Q: What does DFT-r2SCAN give for vacancy-compensated Bi-doped Pca2₁ ZrO2, Bi on 18.8% of cation sites and vacancies on 4.69% of O sites (zero stress, single Zr26Bi6O61 SQS, homogeneous polarization switching via Pbcm, O ions crossing the cation planes) (remark: not checked against measurements; a more distorted form of the stress-free polar phase is lower)?
A: The switching barrier is 159.3 meV per formula unit, the energy of the reversed state relative to the start, with the dopants left in place is 52.3 meV per formula unit and the spontaneous polarization (half the charge switched along c) is 68.4 μC/cm².

Task: estimate the DFT-HSE06 result for vacant O site near the boundary between non-crystalline HfO2 and non-crystalline Al2O3 (1.9 Å into the amorphous HfO2 from interface 1, total charge 0, reaction: the O vacancy + H2 → 2 H on its cations) (remark: one path at one site in one model; not checked against measurements).
Answer: forward barrier 0.11 eV, reverse barrier 1.38 eV and reaction energy (final less initial state) -1.27 eV

Task: estimate the LAK on r2SCAN geometries result for a Ga atom (bonded to 4 O at 1.82 to 1.88 Å) in InGaZnO4 in the amorphous phase (defect-free, melt-quenched sample 6) (remark: such values missed their lab check; a learned potential made the glass; the sign means little, as η is near 1).
Answer: quadrupole coupling C_Q of ⁷¹Ga -13.5 MHz

Q: What does RPBE//r2SCAN+rVV10 give for the reaction NH3(g) → NH2* + H* (dissociative adsorption) at two neighbouring atoms of a step's edge (bare C and bare C) on bilayer-stepped 4H-SiC(0001), otherwise H-saturated (surface supercell of 2.62 nm²) (remark: r2SCAN+rVV10 missed its lab check on barriers; a spin crossing wasn't calculated)?
A: The activation barrier (from the adsorbed state) is 0.19 eV, the transition-state energy (relative to the separated reactants) is -0.43 eV and the reverse barrier is 1.76 eV.

Q: What does r2SCAN+rVV10 give for the reaction Si3H8(g) → SiH(SiH3)2* + H* (dissociative adsorption) at the two atoms of one dimer (bare Ge and bare Ge) on bare Ge(001)-2×1 surface (surface supercell of 2.56 nm²)?
A: The zero-point correction to the activation barrier (from the adsorbed state) is -0.05 eV, the zero-point correction to the transition-state energy (relative to the separated reactants) is -0.04 eV, the zero-point correction to the adsorption energy before reaction is 0.01 eV and the zero-point correction to the reaction energy (from the separated reactants to the product) is 0.00 eV.

Task: estimate the HSE06 ΔSCF on r2SCAN geometries result for an O atom (of a hydroxyl; neighbours Zn at 2.04 Å (which has 4 O), In at 2.23 Å (5 O), In at 2.41 Å (4 O); H at 0.984 Å; 0.98 Å from the defect) at interstitial H (charge -1; as a hydroxyl; nearest metals Zn at 2.6 Å, In at 2.7 Å, In at 2.7 Å, Zn at 2.9 Å and In at 2.9 Å) in amorphous In-Ga-Zn oxide (In:Ga:Zn = 2:1:2) (remark: a learned potential made the glass; it may ionize in a larger cell; metals trap two of the electrons, and in HSE06 such forms are almost never as stable as charge +1; without the cell's charged background, about 0.2 eV higher per unit of positive charge).
Answer: core-level O 1s binding-energy shift (relative to its element's mean in the defect-free film) 0.92 eV

Q: What does DFT-HSE06 give for wurtzite GaN with Y on 25% of the cation sites (stress-free, one quasi-random Ga36Y12N48 cell, single domain) (remark: the same calculation in r2SCAN+rVV10 missed its lab check)?
A: The piezoelectric constant d33 is 10.9 pm/V, the piezoelectric constant d31 is -4.7 pm/V, the piezoelectric constant d15 is -4.5 pm/V and the piezoelectric constant d33,f of a clamped film (along c) is 6.57 pm/V.

Task: estimate the ωB97M-V//ωB97X-D3(BJ) result for the gas-phase dissociation PhCHO⁻ → Ph + HCO⁻ (parent molecule: benzaldehyde) (remark: not checked against measurements).
Answer: dissociation energy at 0 K 4.23 eV